Q: What does DFT (PBEsol) give for a nanosheet of H2MnO2?
A: The E_vac − E_CBM is 1.63 eV.

Q: What does PBE0@PBE give for TaNb3O10 in #8?
A: The computed electronic band gap is 4.20 eV.

Task: estimate the DFT (PBE) result for W2MoTeO12 in #1.
Answer: cell volume per atom 13.8 A^3/atom

Q: What does DFT (PBEsol) give for the Ti_Si (q = 0) defect (site 2 of 2) in TiSiC2 in #156 (under -1.5% of biaxial strain in the (0001) plane (on the ordered crystal's own axes), 32-atom cell, from the pure elements)?
A: The E_form is 0.65 eV.

Task: estimate the PET-OMat-S (machine-learned potential) result for Cr2In (100) in #139 (9.0 Å film).
Answer: γ_surf 1.60 J m⁻²

Q: What does HSE06+D3(BJ) give for ZrGeTe (100) in #129 (3.8 Å film)?
A: The work function Φ is 4.41 eV.

Q: What does PET-MAD-S 1.6 (machine-learned potential) give for CuPt-ordered Ga2PAs (11-20) (3.9 Å film)?
A: The γ_surf is 0.61 J m⁻².

Q: What does DFT-LDA give for a nanosheet of CdSnS3 in #160 (1 layer)?
A: The computed electronic band gap is 0.00 eV.